Computed values

Calculations on F on O's site next to Sc on Hf's site in HfZrO4 (Pc) (polar orthorhombic phase, Hf and Zr in alternate (001) planes, charge +1, spin 1/2, on the O site with 2 Hf and 1 Zr at a mean 2.11 Å, about C1 symmetry, nucleus: Hf with 7 O at 2.02 to 2.26 Å, 3.18 Å from the atom with the most spin) with HSE06 hybrid DFT (remark: a lower, rearranged state exists; the isotropic part lacks core polarization) yield a Hf-177 isotropic HFCC of -1.94 MHz and a dipolar ¹⁷⁷Hf hyperfine coupling constant T (A∥ = a_iso + 2T) of 0.20 MHz.
With DFT (PBEsol), we obtain for silicon nitride (P31c) (α-Si3N4-type, uniaxial-stress tension in the [2-1-10] direction, remaining stresses relaxed) a true tensile stress at 1% strain of 3.32 GPa, a true tensile stress at 2.5% strain of 8.26 GPa, a true tensile stress at 5% strain of 16.3 GPa, a true tensile stress at 7.5% strain of 24.0 GPa, a true tensile stress at 10% strain of 31.2 GPa and a true tensile stress at 12.5% strain of 37.7 GPa.
With ωB97M-V//r²SCAN+rVV10, we obtain for the ligand transfer F* + SiCl(CH3)3 → Cl* + SiF(CH3)3, which hands Cl to a top Al atom (originally bonded to 3 O and 3 F) on fluorinated alpha-Al2O3(0001), 15.3 F/nm² (lateral cell area of 1.37 nm²) (remark: r2SCAN+rVV10 missed its lab check on barriers; a lower path may exist; a surface atom is also pulled from its site) a ΔE‡ relative to the adsorbed state of 2.70 eV, an apparent activation barrier relative to the separated reactants of 2.35 eV, a reverse barrier height referenced to an intermediate of 2.57 eV and an effective barrier including desorption, defined as the largest rise from any state to a later state of 2.72 eV.
Calculations on Ta4Pd3Te16 (C2/m) (structure optimized with r2SCAN, axes chosen so that a > c > b) with r²SCAN+SOC (remark: without dispersion, so weakly bound layers or chains may lie too far apart) yield a ρλ product (constant mean free path, from the direction-averaged conductivity) of 55.4 ×10⁻¹⁶ Ω m².
With r2SCAN meta-GGA, we obtain for a Ti substitutional in cubic diamond (carbon) (q = -1, spin S = 1/2) (remark: rough, as its electronic state depends on the k-points) an off-center displacement of Ti of 0.01 Å.
Calculations on Ag replacing Mo in rhombohedral molybdenum disulphide with DD-RSH-CAM (remark: less sure for a partly filled d or f shell; a lower state may be missing) yield an ε(-2/-1) − E_v of 1.01 eV and an E_c − ε(-2/-1) of 0.31 eV.
Calculations on transition state 3 for the F⁻-mediated scission of the Ge–O bond in Ge(OH)3–OGe(OH)3 (model cluster for GeO2) in water (4 further explicit waters, etchant at 1 mol/L, associative path; at this point: Ge-O breaks and H transfer) with ωB97M-V/SMD//B3LYP-D4 yield a Wiberg bond order between the central Ge and the leaving O of 0.13, an intrinsic atomic orbital partial charge on the central germanium atom of 1.78 e and an IAO-derived partial atomic charge on the O being displaced of -0.86 e.
Calculations on the reactant adduct of the vapor-phase abstraction step Si(OCH3)4 + Br → Si(OCH2)(OCH3)3 + HBr (doublet state) with PW6B95-D3(BJ)//ωB97X-D3(BJ) (remark: not checked against measurements) yield an enthalpy relative to the separated reactants at 298 K of -15.7 kJ mol⁻¹.
Calculations on gaseous PH(NMe2) (name: (dimethylamido)hydridophosphorus) with binary-encounter-Bethe (BEB) theory on Hartree-Fock orbitals with an ωB97M-V threshold (remark: this method missed its lab check) yield a maximum of the total ionization cross section σ_ion(E) for electron collisions of 11.7 Å².
With HSE06 on r²SCAN geometries, we obtain for an O atom (bonded to 2 Ga and 1 Zn; 3.17 Å from the defect) (the higher in coupling of 2 such) at an O vacancy (charge +2; the missing O was bonded to 2 Ga and 1 Zn; nearest metals Ga at 1.9 Å, Zn at 2.0 Å, Ga at 2.7 Å, Ga at 3.3 Å and Zn at 3.4 Å) in amorphous Ga-Zn-O with Ga:Zn = 1:1 (remark: such values missed their lab check; a learned potential made the glass) a ¹⁷O quadrupole coupling C_Q (eQV_zz/h) of 5.58 MHz.
Calculations on the reaction Mo(acac)* + H* → Mo* + Hacac* on Mo(111) (Hacac: acetylacetone (enol), acac: acetylacetonate) with r²SCAN+rVV10//rev-vdW-DF2 (remark: the same calculation in rev-vdW-DF2 missed its lab check; the saddle is only one stage's, and another may be higher; DFT didn't follow the whole path) yield an activation energy relative to the separately adsorbed reactants of 2.41 eV.
With r2SCAN meta-GGA, we obtain for ZnSe (F-43m) with Al on 6.25% of the Zn sites (1.4×10²¹ cm⁻³) (periodic array of neutral dopants, at the undoped r2SCAN lattice, no spin-orbit coupling) (remark: not checked against measurements; the sampled k-points may miss some valleys) an electron Fermi energy (E_F − E_c) with the donors replaced by host atoms and their electrons compensated by jellium of 1.354 eV.
With DFT (PBEsol), we obtain for diffusion of the pair of substitutional Mo and a vacancy on Ti sites along the (011) twin boundary in C54 TiSi2 (cell setting with a < b < c) (remark: not checked against measurements; a path might leave an antisite behind) an activation energy for migration along [100] of 4.98 eV, a minimum migration barrier over directions, relative to the bulk value of -0.76 eV and a migration barrier in the easiest direction minus the bulk's, plus the segregation energy of -1.06 eV.
Calculations on diffusion of subsurface O toward the Pd(100) surface (O areal density 1.6 nm⁻², from the energetically preferred site 2.15–4.3 Å below the surface to that in the top 2.15 Å) with r²SCAN+rVV10 on rescaled rev-vdW-DF2 geometries (remark: not checked against measurements; not the effective barrier, as the route passes a lower minimum that would trap the atom) yield an energy of the saddle point relative to the starting site, without zero-point energy of 0.82 eV.
Calculations on a Zn atom (bonded to 4 O; 3.10 Å from the defect) at an O vacancy (charge +2; the missing O was bonded to 1 In and 2 Ga; nearest metals Ga at 1.7 Å, Ga at 2.2 Å, In at 2.3 Å, Zn at 3.1 Å and In at 3.3 Å) in amorphous indium gallium zinc oxide with an atomic ratio of In:Ga:Zn = 2:1:1 with r2SCAN meta-GGA (remark: not checked against measurements; a learned potential made the glass; includes a lasting rearrangement of the glass; without the cell's charged background, about 0.2 eV higher per unit of positive charge; with the core hole its sign may differ) yield a ΔE_B(Zn 1s, initial state) with respect to the pristine-film Zn average of 0.37 eV and an initial-state Zn 1s core-level binding energy shift relative to the same atom in the defect-free structure of 0.05 eV.
With r2SCAN meta-GGA, we obtain for oxygen vacancy (V_O) in low-density amorphous InGaZnO4 (ρ = 4.75 g/cm³) (number of atoms: 168, sample index: 8, Fermi level: CBM, reference: ½O2) (remark: a learned potential made the glass; not checked against measurements; corrected for the glass's own relaxation) a site-minimum formation energy, charge +2 of 2.64 eV.
Calculations on the Y–Y complex (Y_{Al}–Y_{Al}) in aluminum nitride (charge -1, spin 1/2, about Cs symmetry, nucleus: Y with 5 N at 2.15 to 3.03 Å, part of the defect and with the most spin, mean of 2 alike) with DD-PBE0 on HSE06 geometries (remark: hardly checked against measurements for such a metal; the orbital term is left out, and may be large; the isotropic part lacks core polarization) yield a ⁸⁹Y isotropic hyperfine coupling constant of -48.7 MHz and an anisotropic ⁸⁹Y hyperfine parameter b (A∥ = a + 2b) of -11.1 MHz.
With rev-vdW-DF2, we obtain for CH2N on Al/Ru-terminated RuAl(110) a shortest C–Ru bond length between adsorbate and surface of 2.20 Å, a shortest N–Al bond length between adsorbate and surface of 1.88 Å, a shortest N–Ru bond length between adsorbate and surface of 2.04 Å, a longest carbon-hydrogen bond length in the adsorbate of 1.10 Å and a d_C–N of the adsorbed species of 1.37 Å.
With HSE06 on r²SCAN geometries, we obtain for an O atom (bonded to 1 In and 2 Ga; to 1 In and 3 Ga without the defect; 2.28 Å from the defect) at an O vacancy (charge +2; the missing O was bonded to 3 In and 1 Ga; nearest metals Ga at 2.3 Å, In at 2.3 Å, In at 2.4 Å, In at 2.7 Å and Ga at 2.9 Å) in amorphous In-Ga-O with In:Ga = 1:2 (remark: such values missed their lab check; a learned potential made the glass) a ¹⁷O quadrupole coupling C_Q (eQV_zz/h) of 6.67 MHz.
Calculations on a single F-for-O substitution in an amorphous oxide with cation composition In:Ga:Zn = 4:2:3 (averaged over sites) with HISS (remark: a learned potential made the glass; not checked against measurements; a lower hop is often missed; one hop doesn't show how mobile it is) yield a minimum E_a for a single F hop (q = +1) of 1.81 eV.
Calculations on Si3H8* → SiH3SiH2SiH2* + H* on the Si-terminated CoSi2(111) surface with 1.3 iPr-amd/nm² preadsorbed (1.49 nm² cell, iPr-amd: N,N'-diisopropylacetamidinate) with harmonic transition-state theory on RPBE//rev-vdW-DF2 yield a base-10 logarithm of the per-site reverse rate constant in s⁻¹ at 300 °C and unit coverages of 3.9 and a log10 of the probability of reaction per impinging gas molecule at 300 °C, provided the layer does not block it of -20.9.
With HSE06 on r²SCAN+rVV10 geometries, we obtain for a freestanding (101)-oriented ZrO2 thin film 8 cation layers thick, cut from the ferroelectric orthorhombic Pca2_1 phase (polar c axis, O-rich positive face and O-poor negative face, 1 O²⁻ each way per 37 Å² cell) (remark: not checked against measurements; the bare film is only metastable) a ΔIP vs. bare film (bulk VBM reference, mean of both surfaces) of -0.72 eV.
Calculations on Ba replacing C in silicon carbodiimide nitride (Aea2) with r2SCAN meta-GGA (remark: this charge state isn't settled) yield a shortest Ba–N separation, defect charge +1 of 2.59 Å, an off-center distance of the Ba dopant, charge state +1 of 2.10 Å, a shortest Ba–N separation, defect charge -1 of 2.49 Å, an off-center distance of the Ba dopant, charge state -1 of 1.89 Å, a shortest Ba–N separation, defect charge -2 of 2.29 Å and an off-center distance of the Ba dopant, charge state -2 of 1.73 Å.
Calculations on an O atom (bonded to 4 Zn; 3.12 Å from the defect) at an O vacancy holding two H (charge 0; as two H on metals; the missing O was bonded to 4 Zn; nearest metals Zn at 2.0 Å, Zn at 2.1 Å, Zn at 2.4 Å, Zn at 2.8 Å and Zn at 2.9 Å) in amorphous Ga-Zn oxide (Ga:Zn = 1:5) with r2SCAN meta-GGA (remark: not checked against measurements; a learned potential made the glass; includes a lasting rearrangement of the glass; with the core hole its sign may differ) yield a ΔE_B(O 1s, initial state) with respect to the pristine-film O average of 0.51 eV and an initial-state O 1s core-level binding energy shift relative to the same atom in the defect-free structure of -0.03 eV.